Calculated properties

a mean-field microkinetic model on r²SCAN+rVV10//rev-vdW-DF2 (worse than guessing on published processes) run on thermal ALD of Rh on Rh(100) from Rh(EtCp)(chd), then O3, then H2, doses: 10 Pa for 2 s then 100 Pa for 10 s then 100 Pa for 10 s, with 5 s purges, chd: 1,3-cyclohexadiene (remark: this model missed its lab check; the model has no sink for the precursor's carbon, so any that stays limits growth; saturation is unsure, as dense layers rebuild the surface) finished: lower bound of the atomic layer deposition temperature window, scanned over 50–400 °C = 200 °C